Simulation summary

crystal & theory & segregation energy ΔE$_{seg}$ [eV] \\
\hline
polycrystalline Al containing 0.3% Y (grain size 200 nm, Σ5(310) boundaries) & GGA-PBE & -1.41 \\